First-principles data

diffusion of Mg along the (10-11)[1-210] symmetric tilt GB in hcp Ru by DFT-r2SCAN (remark: this method missed its lab check) => energy of the substitutional Mg above the most stable state of Mg there 0.00 eV, energy of the pair of substitutional Mg and a vacancy on Ru sites above the most stable state of Mg there 1.53 eV
grain-boundary diffusion of Mg in the fcc Cu Σ5 (001) twist boundary by DFT-r2SCAN (remark: this method missed its lab check) => energy of the substitutional Mg above the most stable state of Mg there 0.00 eV, energy of the pair of substitutional Mg and a vacancy on Cu sites above the most stable state of Mg there 0.22 eV, energy of the Mg interstitial or interstitialcy above the most stable state of Mg there 0.56 eV
Mg diffusion along the coincidence interface of Cu(111) with C-terminated 3C-SiC(-1-1-1), commensurate 13:9 interface supercell, rotated 13.9°, SiC strained -1.4%/-1.4% by DFT-r2SCAN (remark: this method missed its lab check; an idealized interface) => energy of the substitutional Mg above the most stable state of Mg there 0.00 eV, energy of the pair of substitutional Mg and a vacancy on Cu sites above the most stable state of Mg there 0.31 eV